Computed values

AlN (wurtzite), Mg content 16.7% and Zr content 16.7% of cation sites, 0 GPa, one Al₃₂Mg₈Zr₈N₄₈ quasirandom supercell, spatially uniform +P to −P switching through P6_3/mmc by HSE06 on r2SCAN+rVV10 geometries (remark: not checked against measurements) → switching barrier Eb 103.6 meV per formula unit
gaseous AsOCl⁻, doublet, anion of: chlorooxoarsenic by ωB97X-D3(BJ) → Hirshfeld partial charge on arsenic -0.07 e, Hirshfeld partial charge on oxygen -0.51 e, Hirshfeld partial charge on chlorine -0.42 e, Hirshfeld spin population ρ_spin(As) 0.70, Hirshfeld spin population ρ_spin(O) 0.26, Hirshfeld spin population ρ_spin(Cl) 0.05
Q³ α-cristobalite SiO₂(101) surface (4.9 SiOH nm⁻²), band of the symmetric Si-O stretch of O bonded to two Si (mixed with the motion of the slab's own bonds; skeletal bend at Si bonded to C and three O; one mode per cell) at the reacting site after the step O-H* + SiPh(OMe)3 → O-SiPh(OMe)2* + MeOH, cell covering 1.6 square nanometres by rev-vdW-DF2 (remark: not checked against measurements; the product may have lower forms; less sure, as it couples to atoms that were held) → infrared band strength per cell for out-of-plane polarisation 0.1 km/mol
solid Ga2(C2H6NO)2(Me)4 (C2H6NO has SMILES CN(C)[O-]), molecular crystal, space group P21/c, Z = 2 in the primitive cell by PBE0-D4//rev-vdW-DF2 (remark: the same calculation in rev-vdW-DF2 missed its lab check on differences between like compounds; melting and decomposition are ignored; this method overstates metal-organics' vapor pressures, on average over tenfold) → log10(p_vap/Pa) at 25 °C 0.2, log10(p_vap/Pa) at 75 °C 2.6, log10(p_vap/Pa) at 125 °C 4.4, sublimation point at 1 Torr 338 K
F-transfer step from adsorbed CF₂ to the Ir(111) surface, CF₂* → CF* + F* by rev-vdW-DF2 → F-C separation at the saddle point for the dissociating bond 1.81 Å, magnitude of the imaginary frequency at the transition state in the rigid-slab approximation 304 1/cm, net Bader charge of the adsorbate at the transition state -0.56 e, ZPE correction to the forward barrier -0.04 eV
otherwise H-covered Si(110), band of the Ge-Si stretch of SiH3 bonded to Ge (2 modes per cell) at the reacting site after the step Si2H6(g) → SiH3* + SiH3* (at two bonded surface atoms (bare Ge and bare Ge)), 1.3 nm² cell by rev-vdW-DF2 (remark: not checked against measurements; the product may have lower forms) → infrared band strength per cell for out-of-plane polarisation 0.0 km/mol
a free-standing (0001) film of 8 cation layers cut from α (corundum, R-3c) Al2O3, indexed on a 4.8 × 4.8 × 13.0 Å cell, with 3 H2O taken up on each face per 20 Å² cell by r2SCAN+rVV10 (remark: not checked against measurements) → cation sublattice layer spacing L1–L2 (L1 at the surface, both faces averaged) 2.092 Å, cation sublattice layer spacing L2–L3 (L1 at the surface, both faces averaged) 2.227 Å, cation sublattice layer spacing L3–L4 (L1 at the surface, both faces averaged) 2.153 Å, cation sublattice layer spacing L4–L5 (L1 at the surface, both faces averaged) 2.159 Å
aqueous cleavage of the In-O bond of In(OH)2(H2O)-OSn(OH)3 (a cluster model of an oxide of In, Ga, Zn or Sn, such as IGZO or ITO) by water, hydrolytic cleavage in neat water with 3 additional explicit waters by PBE0-D3(BJ)/SMD//B3LYP-D4 (remark: this method missed its lab check; includes the metal's uptake of water; the metal may hold too few waters; forms with a further bridge, which can be much lower, were left out) → Gibbs energy change ΔG for forming the prereaction complex from the separated reactants at 25 °C -64.0 kJ mol⁻¹, transition-state Gibbs energy with respect to the separated reactants (In–O scission, 25 °C) -34.4 kJ mol⁻¹, Gibbs free energy change from the separated reactants to the product complex at 25 °C -40.8 kJ mol⁻¹
amorphous In-Zn-O with In:Zn = 1:3, In atom (bonded to 6 O; 3.86 Å from the defect) at an O vacancy holding one H (charge +1; as H on metal; the missing O was bonded to 2 In and 2 Zn; nearest metals Zn at 1.8 Å, Zn at 2.3 Å, In at 2.5 Å, In at 2.6 Å and Zn at 2.8 Å) by DFT-r2SCAN (remark: not checked against measurements; a learned potential made the glass; without the cell's charged background, about 0.2 eV higher per unit of positive charge; with the core hole its sign may differ) → initial-state In 1s core-level binding energy shift relative to the In average in the defect-free film -0.26 eV, initial-state In 1s core-level binding energy shift relative to the same atom in the defect-free structure -0.01 eV
Sr replacing Ba at the 180° (100) DW in tetragonal-phase BaTiO₃, coherently strained on SrTiO₃, defect in the 0 charge state at (0, 0, 0) of the non-polar reference cell, areal defect density on the wall 1/65 Å⁻² by r2SCAN+rVV10 → shortest bond length of Sr at its most favorable position at the domain wall 2.68 Å, Bader charge of Sr at its most stable site at the domain wall 1.63 e, minimum bond length at Sr in the domain where the defect is lowest in energy 2.68 Å, QB(Sr), lower-energy domain 1.63 e
gaseous Ge(CH2tBu)Cl3⁻, doublet, anion of: trichloro(neopentyl)germane by ωB97X-D3(BJ) → maximum Cl-Ge-Cl angle 154 deg
TiO₂ in the rutile structure with Sn occupying 1 of the Ti sites in 8 formula units, (110)-oriented film under +2% biaxial strain, space group Cm by r2SCAN+rVV10 (remark: not checked against measurements) → total-energy difference (strained minus stress-free cell) 32.2 meV per formula unit, average in-plane stress (tensile positive) 7.4 GPa
a-InGaZnO₄ at a low density of 5.24 g/cm³, Zn atom (neighbours O at 1.99, 2.03, 2.08 and 2.09 Å; H at 1.83 Å; nearest metal Zn at 2.93 Å; 1.83 Å from the defect) at interstitial H (charge -1; as H on metal; nearest metals Zn at 1.8 Å, In at 1.9 Å, Zn at 2.7 Å, Ga at 2.7 Å and In at 2.8 Å) by r2SCAN ΔSCF (remark: not checked against measurements; a learned potential made the glass; usually not the lowest form at this charge; includes a lasting rearrangement of the glass; without the cell's charged background, about 0.2 eV higher per unit of positive charge) → Zn 2p core-level binding energy shift relative to the Zn average in the defect-free film -0.37 eV
Rh(PF₃)₄ adsorbate on Si-terminated RhSi(011) with the MnP structure (lattice axes b < a < c) by r2SCAN+rVV10//rev-vdW-DF2 (remark: the same calculation in rev-vdW-DF2 missed its lab check; some starts fell apart, so it may be short-lived) → formation energy relative to Rh(s), HF(g), PH₃(g) and H₂(g) -9.94 eV
reaction Ti(cyclo[CCHCHCHCH])* → Ti* + cyclo[CCHCHCHCH]* on Si-terminated C54-TiSi2(111) precovered with 2.2 Ti(Cp) per nm², 1.82 nm² of surface per periodic cell by RPBE//rev-vdW-DF2 (remark: only an estimate, as no saddle converged; the clean surface's cell may differ in width) → ΔETS relative to the clean surface (gas-phase reference for both) 1.45 eV
amorphous In-Ga-O with In:Ga = 2:1, O atom (bonded to 1 In and 2 Ga; 2.60 Å from the defect) at interstitial H (charge -1; as H on metal; nearest metals In at 1.9 Å, In at 1.9 Å, Ga at 2.5 Å, Ga at 2.6 Å and In at 3.2 Å) by DFT-r2SCAN (remark: not checked against measurements; a learned potential made the glass; usually not the lowest form at this charge; includes a lasting rearrangement of the glass; without the cell's charged background, about 0.2 eV higher per unit of positive charge; with the core hole its sign may differ) → initial-state O 1s core-level binding energy shift relative to the O average in the defect-free film 0.18 eV, initial-state O 1s core-level binding energy shift relative to the same atom in the defect-free structure -0.03 eV
aqueous cleavage of the Si-O bond of Si(OH)3-OH by two HF, associative mechanism, 3 additional explicit waters, preformed etchant complex at 1 mol/L by ωB97M-V/C-PCM//B3LYP-D4 (remark: this method missed its lab check) → Gibbs free energy change from the separated reactants to the product complex at 25 °C -1.1 kJ mol⁻¹
gas-phase dissociative electron attachment e⁻ + FeCpH → FeCp⁻ + H by CCSD(T)//ωB97X-D3(BJ) (remark: not checked against measurements) → thermochemical onset at 0 K 2.36 eV
one Ga interstitial in porous carbon-doped oxide (SiCOH) with a methyl-to-Si ratio of 2/3, charge state +1, averaged over cells by HSE06 on r2SCAN geometries (remark: not checked against measurements; the glass is a bond-switching model) → diffusion barrier for 10 Å of travel starting at the global-minimum site 0.45 eV
neutral Al atom interacting with a neutral S atom in vacuum, pair energy minus the sum of the isolated-atom energies, lowest state found by scalar-relativistic ωB97M-V (remark: not checked against measurements) → interaction energy at a separation of 0.4 Å 1019.5 eV, interaction energy at a separation of 0.45 Å 770.8 eV, interaction energy at a separation of 0.5 Å 568.0 eV, interaction energy at a separation of 0.6 Å 320.9 eV, interaction energy at a separation of 0.7 Å 193.5 eV, interaction energy at a separation of 0.8 Å 123.4 eV
AuCu3-type YSn3 (Pm-3m), r2SCAN structure by r2SCAN with spin–orbit coupling → ballistic conductance per unit area across the (001) plane 0.799 ×10¹⁵ S/m², ballistic conductance per unit area across the (110) plane 0.773 ×10¹⁵ S/m², ballistic conductance per unit area across the (111) plane 0.765 ×10¹⁵ S/m²
regular Si-O bond near the interface of HfO2/SiO2 on Si(001), 1.7 Å into the amorphous SiO2 from interface 1, the upper (001) face of Si against SiO2, total charge 0, reaction: among the atoms of Si-O + H2, a step that breaks Hf-H and H-H and forms O-H and Si-H by DFT-r2SCAN (remark: one path at one site in one model; not checked against measurements) → reaction energy 2.03 eV
single O₂ molecule in an interstitial position in amorphous 1:1 In-Zn oxide, at a site beside a void where it rests at charge 0 as a triplet O2 molecule, with O bonded to In at 2.39 Å, and O bonded to In at 2.64 Å, Fermi level at the conduction band minimum, against O2 gas by DFT-r2SCAN (remark: a learned potential made the glass; not checked against measurements, and a related check on crystals missed; without dispersion; one site in one model) → formation energy in charge state 0 1.06 eV, formation energy in charge state -1 0.63 eV, formation energy in charge state -2 0.49 eV
cyclo[C(CH₃)(O)CHCHCHCH] surface species on platinum (111) by r2SCAN+rVV10//rev-vdW-DF2 (remark: the same calculation in rev-vdW-DF2 missed its lab check) → ΔE_form with CH₄, H₂O and H₂ gases as the energy reference 6.03 eV